DFT results

1. ordered In<sub>0.5</sub>Al<sub>0.5</sub>P<sub>0.25</sub>Sb<sub>0.75</sub> in R3m: PBEsol lowest optical phonon at the zone centre (negative if imaginary) 27.86 cm⁻¹, mean lattice thermal conductivity at 300 K 5.878 W/(m K), lattice thermal conductivity across the c axis at 300 K 7.199 W/(m K), mean lattice thermal conductivity at 300 K with a single isotope of each element 5.905 W/(m K)
2. Pd<sub>2</sub>CuSn in I4/mmm, (010) in-plane biaxial strain of -1.5%: MACE-MPA-0 (machine-learned potential) volume 15.5 Å³/atom
3. Mg2PN3 in Cmc21, +2% biaxial strain in the (100) plane, other dimensions held: PBEsol energy relative to the unstrained cell 8.952 meV/atom, mean in-plane stress, positive in tension 6.618 GPa
4. BaYPd<sub>2</sub>P<sub>2</sub> in P-3m1: PET-OMat-S (machine-learned potential) volume 21.8 Å³/atom